First-principles data

formula	symmetry	system	method	remark	result
HfZrO4	Pc	Si on Hf's site next to Si on Hf's site, polar orthorhombic phase, Hf and Zr in alternate (001) planes, charge -1, spin 1/2, about C1 symmetry, nucleus: Zr with 8 O at 2.15 to 2.62 Å, with the most spin	DD-PBE0 on HSE06 geometries	hardly checked against measurements for such a metal; this charge is never the stable one; much of the isotropic part may be the PAW potential's error; the isotropic part is numerically unsure by about 3 MHz; the orbital term is left out, and may be large; the isotropic part lacks core polarization	isotropic component of the ⁹¹Zr hyperfine tensor 122 MHz
reaction HI* → H* + I* on Rh(111) precovered with 1.9 (MeCp) per nm²	-	lateral cell area: 1.57 nm²	harmonic transition-state theory on rev-vdW-DF2	this method missed its lab check on clean surfaces' barriers; a bond is so stretched that an adsorbate may be little more than its pieces; includes a transfer of charge that depends on the cell, and is probably overstated; the saddle is mainly another motion than the bond's breaking	log10 of the rate constant of the forward reaction in s⁻¹ at 200 °C 11.8; log10 of the rate constant of the forward reaction in s⁻¹ at 300 °C 11.9; log10 of the rate constant of the forward reaction in s⁻¹ at 400 °C 12.1
OH/NH-terminated β-Si3N4(0001) (6.0 OH/nm², 6.0 NH/nm²)	-	etch step (*N)2(*NH)SiF + HF(g) + HF(g) → (*N)(*NH)SiF2 + *NH + HF(g) (HF breaking the Si-N back bond (to *N), with a second HF as the proton's relay), 1.50 nm² slab model	HSE06-D3(BJ)//r2SCAN+rVV10 with a ωB97M-V cluster correction	r2SCAN+rVV10 missed its lab check on barriers; the surface is metastable, as it has a lower form	E_a (from the adsorbed state) 1.31 eV
amorphous SiO2 with 4.1 × 10¹⁴ F atoms/cm²	-	etch step (*O)3SiF + FNO(g) → (*O)2SiF2 + *ONO (FNO breaking the Si-O back bond), Si site with initial bond lengths Si-F 1.56 Å and Si-O 1.61, 1.62, 1.64 Å, breaking the 1.64 Å bond, 1.45 nm² cell	transition-state theory on RPBE//r2SCAN+rVV10	r2SCAN+rVV10 missed its lab check on barriers; a lower path may exist; one patch of a glass that a learned potential made; one site of one small amorphous model; the surface is metastable, as it has a lower form	common logarithm of the rate in s⁻¹ per empty site for crossing the barrier from the gas at 1 Torr and 25 °C -16.2; common logarithm of the rate in s⁻¹ per empty site for crossing the barrier from the gas at 1 Torr and 250 °C -8.7; common logarithm of the rate in s⁻¹ per empty site for crossing the barrier from the gas at 1 Torr and 600 °C -4.5
hafnon (HfSiO4)	-	Er_Si defect	hybrid DFT (HSE06)	the carriers may be the host's own; a charge may not be stable; the host's gap may be too narrow; not checked against measurements; 4f levels left out	transition level ε(3+/2+) measured from the VBM 0.39 eV; transition level ε(3+/2+) measured down from the CBM 6.86 eV
gas-phase proton-transfer reaction BBr3 + CH3CH(CH3)OH → BBr2OCH(CH3)2 + HBr	-	-	r2SCAN-D4//ωB97X-D3(BJ)	the same calculation in ωB97M-V missed its lab check on activation energies	298 K activation enthalpy for the singlet channel measured from the separated-reactant asymptote -11.3 kJ mol⁻¹
amorphous In-Ga-O with In:Ga = 1:2	-	O atom (bonded to 2 In and 1 Ga at 1.86 to 2.10 Å), defect-free, melt-quenched sample 3	r2SCAN with semicore states	such values missed their lab check; a learned potential made the glass	¹⁷O quadrupolar coupling constant C_Q 6.12 MHz
gas-phase ligand exchange Ni(CH2CHCH2)Cp + SiH2I2 → NiCpI + SiH2ICH2CHCH2	-	-	transition-state theory with Eckart tunneling on r2SCAN-D4//ωB97X-D3(BJ)	not checked against measurements; needs a change of spin, so may be far slower; another path, which needs no crossing of spins, may set the rate	log10 of the high-pressure rate constant k_∞ (cm³ molecule⁻¹ s⁻¹) on the triplet potential energy surface at T = 100 °C -29.8; log10 of the high-pressure rate constant k_∞ (cm³ molecule⁻¹ s⁻¹) on the triplet potential energy surface at T = 200 °C -26.6; log10 of the high-pressure rate constant k_∞ (cm³ molecule⁻¹ s⁻¹) on the triplet potential energy surface at T = 300 °C -24.5; log10 of the high-pressure rate constant k_∞ (cm³ molecule⁻¹ s⁻¹) on the triplet potential energy surface at T = 400 °C -23.0